Calculated properties

TiW2 [I4/mmm]; WC; near-Fermi-level density of states (DOS, window half-width ≈ 0.2 eV): 0.974 states/eV per atom; average Fermi velocity: 4.279 10⁵ m/s
CaAg2Ga [R-3m], (10-10) surface, 6.5 Å film; DFT-LDA; near-Fermi-level density of states (DOS, window half-width ≈ 0.2 eV): 0.499 states/eV per atom
IrZrHf₂N [Cmcm], (110) surface plane, 9.3 Å film; r²SCAN+rVV10+SOC; near-Fermi-level density of states (DOS, window half-width ≈ 0.2 eV): 0.694 states/eV per atom
AlRh₂Mo [P4/mmm], (110) surface plane, 4.0 Å film; HSE06 hybrid DFT; near-Fermi-level density of states (DOS, window half-width ≈ 0.2 eV): 0.825 states/eV per atom
Ni₃Mn [I4/mmm]; PBEsol+SOC (remark: not the ground state); near-Fermi-level density of states (DOS, window half-width ≈ 0.2 eV): 1.791 states/eV per atom; highest spin moment of any atom: 2.722 Bohr magnetons; maximum magnitude of the site-projected orbital moment: 0.024 Bohr magnetons [experiment: Ni3Mn (Cu3Au type, ordered, Pm-3m): ordered moment = 3.18 μB (for Mn, 298 K, neutron diffraction)]
Ni₂BaSi [P6₃/mmc], (112̄0) surface plane, 10.0 Å film; r2SCAN meta-GGA (remark: doubtful); near-Fermi-level density of states (DOS, window half-width ≈ 0.2 eV): 0.703 states/eV per atom
GaIrSc [P6̄2m], (101̄0) surface plane, 18.2 Å film; vdW-DF-C09; near-Fermi-level density of states (DOS, window half-width ≈ 0.2 eV): 0.616 states/eV per atom
W₂TaHfSi₂ [Fmm2]; r²SCAN+SOC; near-Fermi-level density of states (DOS, window half-width ≈ 0.2 eV): 0.661 states/eV per atom
AgNi₂Si [P4/mmm], (110) surface plane, 3.9 Å film; DFT (PBEsol); near-Fermi-level density of states (DOS, window half-width ≈ 0.2 eV): 0.627 states/eV per atom
Al₆Zn₃La₂ [P6̄2m], (101̄0) surface plane, 20.1 Å film; r2SCAN meta-GGA; near-Fermi-level density of states (DOS, window half-width ≈ 0.2 eV): 0.417 states/eV per atom
Rh₂Cr [I4/mmm], (101) surface plane, 12.9 Å film; r2SCAN meta-GGA; near-Fermi-level density of states (DOS, window half-width ≈ 0.2 eV): 1.014 states/eV per atom
SnPt₂ [I4/mmm], (100) surface plane, 9.8 Å film; DFT (PBEsol); near-Fermi-level density of states (DOS, window half-width ≈ 0.2 eV): 0.449 states/eV per atom
Zr3AlN, (110) film, about 10 Å thick, with Ga for the outermost Al; r2SCAN meta-GGA; near-Fermi-level density of states (DOS, window half-width ≈ 0.2 eV): 0.781 states/eV per atom
Nb₂CSSe [P3m1], two-dimensional crystal, 3 layers; r²SCAN+rVV10; near-Fermi-level density of states (DOS, window half-width ≈ 0.2 eV): 0.228 states/eV per atom
PdY₂Ge₂ [P4/mbm], (100) surface plane, 6.8 Å film; r2SCAN meta-GGA (remark: doubtful); near-Fermi-level density of states (DOS, window half-width ≈ 0.2 eV): 0.434 states/eV per atom
AlV₈ [I4/mmm], (110) surface plane, 18.9 Å film; r2SCAN meta-GGA; near-Fermi-level density of states (DOS, window half-width ≈ 0.2 eV): 1.378 states/eV per atom